Task: estimate the HSE06-D3//r2SCAN+rVV10 result for NH3 adsorbed on hydroxylated α-Al2O3(1-102), with 4.1 terminal OH and 4.1 bridging OH per nm² (coverage 0.82 per nm², intact) (remark: not checked against measurements).
Answer: E_ads (negative for stable adsorption) -1.98 eV